DFT results

NbSSe5W2 (Cm)
functional: SCAN+rVV10
remark: doubtful: it includes the strain energy of another functional's geometry
formation enthalpy: -0.71 eV per atom